r²SCAN+rVV10 with HSE06 band edges gives an indium antisite on the arsenic site (In(As)) in 2H-indium monoarsenide (at the allowed chemical potentials that minimize its formation energy) a defect formation energy E^f for a mid-gap Fermi level of 1.78 eV.